Calculated properties

MgO (magnesium oxide), (001) facet, 6.3 Å thick layer by PBE+D3(BJ) -> surface energy 1.36 J/m^2 [lab value: surface energy 1.2 J/m² (rock-salt, (001) face)]
SnSSe, sheet, with +2.4% equibiaxial strain applied in the sheet plane by DFT-PBEsol -> unit-cell parameter a 3.814 angstrom, out-of-plane distance between the outermost atoms 2.994 angstrom
Ni-Pd-Co compound NiPd2Co (P-6m2, #187) by DFT-PBE -> volume per atom 13.4 Å³ per atom
ReWS3Se (P3m1, #156) by DFT (LDA) -> net magnetic moment μ 0.00 Bohr magnetons per atom
Os-Ru-Al compound OsRuAl4 (C2/m, #12), neutral missing Al atom (next to 9 Al, 3 Os and 2 Ru), 36-atom cell, μi = μi(pure element) by DFT-PBEsol -> formation energy E_f 3.06 eV
Ga4As2BrCl (Pm, #6) by MACE-MPA-0 (machine-learned potential) (remark: doubtful: it relaxed to a cell whose proportions differ from the given one's by over 8%) -> bulk modulus B 19 GPa
Co-Cu-Al compound CoCuAl2 (Pmc2_1, #26), (010) facet, 15.3 Å thick layer by vdW-DF-C09 (remark: doubtful: it includes the strain energy of another functional's geometry) -> surface energy 2.16 J/m^2
Sn3SiO8 (Pmmm, #47) by DFT-PBE -> mass density 6.167 g/cm^3, mean distance to the closest neighbouring atom 1.969 angstrom, unit-cell parameter a 3.121 angstrom, b 6.588 angstrom, cell length c 6.708 angstrom, average bond length from Sn to its 6 closest atoms 2.066 angstrom
TiTaRe2 (Fm-3m), (110) surface, 8.9 Å film by DFT-r2SCAN -> WF 4.74 eV
Ge3C (R3m, #160) by DFT-PBEsol -> DOS near EF (about ±0.4 eV) 0.169 states/eV per atom
VNbN2 (vanadium niobium nitride) (P3m1, #156), (11-20) facet, 6.2 Å thick layer by DFT-PBEsol (remark: doubtful) -> DOS near EF (about ±0.2 eV) 0.402 states/eV per atom
Cu2ZrWO6 (R-3), (11-20) surface, 7.8 Å film by PET-OMAD-S (machine-learned potential) -> surface energy 0.98 J/m^2
rutile IrO2, substitutional F impurity at the O site, 1/16 substitution by DFT-PBEsol -> DOS near EF (about ±0.4 eV) 0.453 states/eV per atom
ferroelectric LiTaO3 (11-20) surface (R3c, #161), 10.4 Å thick layer by revPBE -> calculated E_gap 3.47 eV [lab value: bulk LiTaO3 (R3c): band gap 4.7 eV]
SrPd2As2 (strontium palladium arsenide) (I4/mmm, #139), (100) facet, 4.4 Å thick layer by DFT-r2SCAN -> WF 3.81 eV
HfTiGeSi3 (C2), (100) surface, 4.3 Å film by DFT (LDA) -> WF 4.34 eV